First-principles data

According to r²SCAN+D3(BJ), TiSnPtS6 (P3m1) (remark: without LO-TO splitting) has a highest Γ-point phonon frequency of 381 cm-1.
According to r2SCAN, L12 PtNi3 (biaxial ε_∥ = +1%, (001) plane) (remark: without LO-TO splitting) has a highest Γ-point phonon frequency of 251 cm-1.
At the PBEsol level, Ag3NbS2TeSe (Cm) (biaxial ε_∥ = +1%, (001) plane) (remark: without LO-TO splitting) shows a highest Γ-point phonon frequency of 388 cm-1.
At the r2SCAN level, Ga3AlPN3 (Pm) (uniaxial strain ε = +0.8% along [100]) (remark: without LO-TO splitting) shows a highest Γ-point phonon frequency of 633 cm-1.
At the HSE06 level, KLa2NbO6 (C2/m) (+1.5% biaxial strain in the (010) plane) (remark: without LO-TO splitting) shows a highest Γ-point phonon frequency of 801 cm-1.
According to vdW-DF2, Li5VO5 (C2/m) (remark: without LO-TO splitting) has a highest Γ-point phonon frequency of 655 cm-1.
At the GFN1-xTB (tight binding) level, Al4NPAs2 (Pm) (on the lattice of Ga4NPAs2) (remark: without LO-TO splitting) shows a highest Γ-point phonon frequency of 417 cm-1.
According to LDA, NiAs-type ScTe (P63/mmc) (remark: without LO-TO splitting) has a highest Γ-point phonon frequency of 236 cm-1.